r2SCANh gives monoclinic Lu4 O35 S1 Ta12 [Cm] a mean atomic volume of 12.2 Å^3/atom.

r2SCAN gives Mg2Cu3Ge [P4132] a mean atomic volume of 14.6 Å^3/atom.

r2SCAN+U+rVV10 predicts that monoclinic Cl8 Co12 Hg1 O41 Si16 [Cm] (remark: the magnetic order is undecided) has a net spin moment of 0.46 μB per atom.

HSE06+D3 predicts that trigonal Lu2 S5 Sn2 [P$\bar{3}$m1] has a calculated minimum direct energy gap of 0.92 eV, a calculated band-gap energy (incl. SOC) of 0.85 eV, a crystal density of 5.91 g cm⁻³ and an energy relative to competing phases of 138 meV per atom.

r2SCAN+rVV10 predicts that hexagonal As1 Be1 K1 [P6$_3$/mmc] has a net spin moment of 0.00 μB per atom.

HSE06 gives monoclinic Cs2 Te3 Ti1 [C2/m] a calculated band gap of 1.44 eV.

r2SCAN predicts that MgBeS2 [I-42d] has a bulk modulus B of 76 GPa.

HSE06 predicts that GaCr3O6 [R3] has an E$_{form}$ of -2.24 eV per atom.